SiH2I2 adsorbed on the Ru(0001)(2×2)-O surface with O in hcp hollows at 1/4 ML, coverage 0.99 per nm², intact / r²SCAN+rVV10 (remark: at best metastable, as a reacted form is lower in r2SCAN+rVV10) / net Bader charge of the adsorbate: 0.41 e / work function change upon adsorption: 0.56 eV